Al5InN6 (P-3m1) was studied in DFT (LDA), where its cell volume per atom equals 8.8 Å3/atom. Within EAM (force field), tetragonal PdCo₄Fe₅ (P4/m, tetragonal) is found to have a cell volume per atom of 11.7 Å3/atom.